Calculated properties

PBEsol + non-self-consistent spin-orbit coupling on rescaled r²SCAN geometries gives a freestanding 0.51-nm-thick (101̄0)-oriented thin film of hexagonal WC in No. 187 (4 atomic layers, unlike faces with the top one C-terminated, 300 K, current along [1-210]) (remark: not checked against measurements; functionals differ widely on its moments; run without spin, though it may be magnetic) a width-normalised Sharvin conductance GSh/W of 9.24 G₀/nm, a G_ballistic/A of 1.42 ×10¹⁵ S/m², a ballistic conductance per unit area relative to bulk of 4.77 and a bulk-normalized conductivity (CRTA, same τ as bulk) of 4.15.
r²SCAN+rVV10 on rescaled rev-vdW-DF2 geometries gives one Hf atom in Ru(0001) (substitutional site, top surface layer) (remark: the same calculation in rev-vdW-DF2 missed its lab check on pure metals) a substitutional formation energy E_form (Hf supplied by solid hafnium, Ru removed to solid ruthenium) of -1.71 eV and an energy change on moving the impurity to this site from an equivalent site 4.2 Å below the surface of -1.10 eV.
transition-state theory on PBEsol with r²SCAN+rVV10's prefactor predicts that a single O adatom on clean GaN(101̄0) (remark: the same calculation in r2SCAN+rVV10 missed its lab check on barriers; the program warned about an electronic state) has a rate constant k_hop(25 °C) per path, easiest direction of 9.1e-08 s⁻¹, a rate constant k_hop(100 °C) per path, easiest direction of 0.0012 s⁻¹, a rate constant k_hop(250 °C) per path, easiest direction of 56 s⁻¹ and a rate constant k_hop(400 °C) per path, easiest direction of 23000 s⁻¹.
r²SCAN+rVV10 predicts that Au adatom on free-standing 1H-MoS₂ monolayer with a MoS_3 vacancy cut from the upper face, one Mo removed with three of its S neighbours (where it lands from above) has a Bader partial charge of gold of -0.13 e, a site-projected moment of Au (Hirshfeld scheme) of 0.01 μB, a net spin magnetization of 1 μB, a nearest-neighbor Au–S distance of 2.46 angstrom and a nearest-neighbor Au–Mo distance of 2.67 angstrom.
DFT-PBEsol predicts that Si randomly substituted for Rh in cubic RhSi in No. 198 (6.2 per 100 lattice sites, or 12% of the Rh sites) (remark: the lattice partly rebuilt itself on relaxing; a cell changed shape, which a film might not allow; not fully relaxed) has a typical spacing from one rhodium atom to the closest other rhodium atom of 2.85 angstrom, a typical nearest-neighbor distance from Rh to Si of 2.41 angstrom and a typical spacing from one silicon atom to the closest other silicon atom of 2.64 angstrom.
r²SCAN-D4//ωB97X-D3(BJ) predicts that the gas-phase dissociative ionization e⁻ + YCl2(SMe) → YCl2 + SMe⁺ + 2 e⁻ (remark: not checked against measurements) has a thermochemical reaction threshold ΔE(0 K) of 12.78 eV.
rev-vdW-DF2 predicts that silicon adatom on the (211) surface of rhodium (remark: this method missed its lab check) has a formation energy w.r.t. SiH₄(g) + H₂(g) of -2.47 eV.
ωB97M-V/C-PCM//B3LYP-D4 predicts that the aqueous oxidation of the Ge-Ge bond of Ge(GeH3)(OH)2-GeH3 (a cluster model of germanium) by peracetic acid with HF (3 further explicit waters, etchant at 1 mol/L, its parts already together, multistep oxidation) (remark: this method missed its lab check; the change with temperature is unreliable; B3LYP-D4 and ωB97M-V disagree, so the saddle may be misplaced; probably too high, as this functional overestimates saddles with a long O-O bond; ωB97M-V's barriers for Ge and SiGe are far above those from measured etch rates) has a log10(k_Eyring/s⁻¹) per bond at 80 °C with 1 mol/L pre-associated etchant of -2.6.